DFT-PBEsol run on CdCaPH [R-3m] finished: conduction-band effective mass = 0.49 m_e
WC run on ordered Cd0.5Hg0.25Zn0.25Te [Cm], +1.5% shear strain between [001] and [010] finished: conduction-band effective mass = 0.03 m_e
rev-vdW-DF2 run on SnAg2Cl6 [R-3], -3% biaxial strain in the (0001) plane, other dimensions held finished: conduction-band effective mass = 0.45 m_e
DFT-PBEsol run on SrAl2ZrO6 [P4/mmm] finished: conduction-band effective mass = 0.59 m_e
DFT-PBEsol run on ZrGe2Si3N8 [Cc] (remark: doubtful: two programs disagree under PBEsol) finished: conduction-band effective mass = 0.44 m_e
DFT (LDA) run on TaAuLi2Se2S2 [Fmm2] finished: conduction-band effective mass = 0.33 m_e
mBJ run on Al2InSb3 [Imm2], +2.25% shear strain between [010] and [100] (remark: doubtful) finished: conduction-band effective mass = 0.09 m_e
TASK run on TaAu3S3Te [R3m] finished: conduction-band effective mass = 0.26 m_e
WC run on Sr2GeS3 [C2/c], on the lattice of Sr2SnS3 finished: conduction-band effective mass = 0.59 m_e
rVV10 run on C34H44 [P-1], at 1 GPa (remark: doubtful: the cell isn't fully relaxed) finished: conduction-band effective mass = 3.54 m_e
DFT-PBEsol run on Li2ThBi2 [P-3m1] finished: conduction-band effective mass = 0.35 m_e
DFT (LDA) run on C14H14Cl2HgN2O [P-1], at 3 GPa finished: conduction-band effective mass = 1.80 m_e
optB88-vdW run on antifluorite Mg2C, -2.25% biaxial strain in the (001) plane, other dimensions held finished: conduction-band effective mass = 0.26 m_e
DFT (r2SCAN) run on A-Gd2O3, -1.6% biaxial strain in the (11-20) plane finished: conduction-band effective mass = 0.75 m_e
M06-SX run on ordered Mg0.25Zn0.75Se0.25Te0.75 [P3m1] finished: conduction-band effective mass = 0.16 m_e
HSE06+D3 run on C20H16 [P-1], at 1.5 GPa (remark: doubtful) finished: conduction-band effective mass = 3.47 m_e
rVV10 run on C4H10 [P21/c], at 2 GPa (remark: doubtful) finished: conduction-band effective mass = 1.74 m_e
DFT (r2SCAN) run on ordered ZnS0.5Se0.25Te0.25 [P3m1] finished: conduction-band effective mass = 0.17 m_e
HSE06+D3(BJ) run on C6H8As2 [P2_1/c], at 2 GPa finished: conduction-band effective mass = 0.43 m_e
r2SCAN+D3(BJ) run on SiH3F [P2_1/c] (remark: doubtful) finished: conduction-band effective mass = 0.90 m_e
HSE06+D3 run on CO2 [Pbcn], at 3 GPa finished: conduction-band effective mass = 0.72 m_e
r2SCAN+SOC run on Y3Ga2Al2N7 [R3m] finished: conduction-band effective mass = 0.36 m_e
DFT-PBEsol run on BaTeCl [C2/m] (remark: doubtful) finished: conduction-band effective mass = 1.15 m_e
PBEsol+D3(BJ) run on SrNa2Se2 [P-3m1], +2% biaxial strain in the (11-20) plane finished: conduction-band effective mass = 0.21 m_e
GLLB-SC run on MgAsP [Pna2_1] finished: conduction-band effective mass = 0.51 m_e
rev-vdW-DF2 run on SiP2O6F2 [P-3], +1.5% biaxial strain in the (0001) plane, other dimensions held finished: conduction-band effective mass = 0.56 m_e
DFT-PBEsol run on RuAsSe [P2_1/c], on the lattice of FeAsSe (remark: doubtful) finished: conduction-band effective mass = 2.10 m_e
rMS-RPBEl run on C4H7N3S2 [P21/c] (remark: doubtful: the cells may differ in a second way, such as a distortion that only some of them made, so their differences needn't come from the stated change) finished: conduction-band effective mass = 0.92 m_e
rev-vdW-DF2 run on ordered Ga0.875Al0.125Te0.375Se0.625 [P3m1], +0.75% biaxial strain in the (0001) plane (remark: doubtful: the gap is so narrow that the bands may be inverted) finished: conduction-band effective mass = 0.06 m_e
TPSS run on TaScN2O [P4mm], at 10 GPa finished: conduction-band effective mass = 0.27 m_e
HSE06+D3(BJ) run on C8H14O4 [P1], +0.5% biaxial strain in the (010) plane (remark: doubtful) finished: conduction-band effective mass = 5.76 m_e
DFT-PBEsol run on WScN3 [C2/m], on the lattice of YWN3 finished: conduction-band effective mass = 0.41 m_e